* amorphous-phase La<sub>2</sub>Si<sub>2</sub>O<sub>7</sub>, one H2 molecule, energetically preferred site in one glass model, centered 2.95 Å from the nearest atom of the unperturbed network, closest approach H–O at 2.68 Å: r2SCAN on r2SCAN+rVV10 geometries (remark: not checked against measurements; a learned potential made the glass) solution energy (from the free gas, negative if bound) -0.13 eV
* Ta<sub>2</sub>C (tantalum carbide) (P-3m1), substitutional Ti on the Ta site: PBEsol on r2SCAN geometries (remark: not checked against measurements) solution energy (against bulk Ti and bulk Ta) -0.10 eV
* Ta2N (P-31m), Cd on N's site, the lowest of the inequivalent sites, rich limits set by the pure elements or spontaneous vacancies, ignoring other compounds: DFT-r2SCAN (remark: not checked against measurements) solution energy (Ta-rich, Cd from bulk Cd) 7.30 eV, solution energy (N-rich, Cd from bulk Cd) 10.39 eV
* Ag (Fm-3m), N interstitial defect, preferred site, N with 6 Ag nearest neighbors, NH<sub>3</sub> as N source and H<sub>2</sub> as by-product: DFT-r2SCAN (remark: this method missed its lab check on heats of solution) solution energy (without zero-point energy) 4.18 eV, solution energy (with zero-point energy) 3.73 eV
* Mo<sub>2</sub>C (molybdenum carbide) (Pbcn), substitutional La on the Mo site: optB86b-vdW on r2SCAN geometries (remark: not checked against measurements) solution energy (against bulk La and bulk Mo) 3.08 eV
* interstitial Mo in amorphous TeO<sub>2</sub>, q = 0, average of the lowest-energy sites of the cells: DFT-r2SCAN (remark: not checked against measurements; a learned potential made the glass) solution energy (against bulk Mo) -1.87 eV, solution energy (against a free Mo atom) -7.48 eV
* NiSi (nickel silicide) (Pnma), substitutional Cd on the Ni site: RPBE on r2SCAN geometries (remark: not checked against measurements) solution energy (against bulk Cd and bulk Ni) 3.46 eV
* IrSi (iridium silicide) (Pnma), one Ar atom captured by the Si monovacancy, 6 Ir and 2 Si around Ar, counting the energy to form the vacancy, Ar dissolved from its own gas, removed Si placed in a pure Si reservoir: DFT-r2SCAN (remark: not checked against measurements) solution energy (without zero-point energy) 8.25 eV, solution energy (with zero-point energy) 8.29 eV
* W (Pm-3n), Fe on a lattice site, most stable of the symmetry-inequivalent sites: DFT-r2SCAN (remark: not checked against measurements) solution energy (against bulk Fe) 0.61 eV
* Ti2AlC (P63/mmc), Sn on Ti's site: PBEsol on r2SCAN geometries (remark: not checked against measurements) solution energy (against bulk Sn and bulk Ti) 3.40 eV
* ScAl intermetallic (Pm-3m), substitutional Ni on the Al site, rich limits from the elemental reference phases or the onset of spontaneous vacancy formation, neglecting secondary compound phases: optB86b-vdW on r2SCAN geometries (remark: not checked against measurements) solution energy (Sc-rich, Ni from bulk Ni) -0.71 eV, solution energy (Al-rich, Ni from bulk Ni) 0.24 eV
* TaSi<sub>2</sub> (tantalum silicide) (P6<sub>2</sub>22), one O atom captured by the Si monovacancy, O coordination: 1 Si, vacancy E<sub>f</sub> included, O ref.: H<sub>2</sub>O with H<sub>2</sub> evolved, Si ref.: pure element: PBEsol on rescaled r2SCAN geometries (remark: not checked against measurements) solution energy (without zero-point energy) 3.13 eV, solution energy (with zero-point energy from r2SCAN) 2.91 eV
* interstitial La in amorphous Na<sub>2</sub>Si<sub>2</sub>O<sub>5</sub>, charge q = +3, E<sub>F</sub> − E<sub>VBM</sub> = E<sub>g</sub>/2, mean of the per-cell minimum-energy sites: PBEsol on r2SCAN geometries (remark: not checked against measurements; a learned potential made the glass) solution energy (against bulk La) -4.05 eV, solution energy (against a free La atom) -8.79 eV
* Pd<sub>2</sub>Si (palladium silicide) (P-62m), one Cl atom captured by the Si monovacancy, energetically preferred inequivalent Si site, Cl surrounded by 9 Pd, with vacancy formation, μ(Cl) set by HCl giving off H<sub>2</sub>, removed Si relative to the element: RPBE on rescaled r2SCAN geometries (remark: not checked against measurements) solution energy (without zero-point energy) 3.38 eV, solution energy (with zero-point energy from r2SCAN) 3.37 eV
* TiSi (titanium silicide) (Pnma), Fe interstitial defect: DFT-r2SCAN (remark: not checked against measurements) solution energy (against bulk Fe) 2.59 eV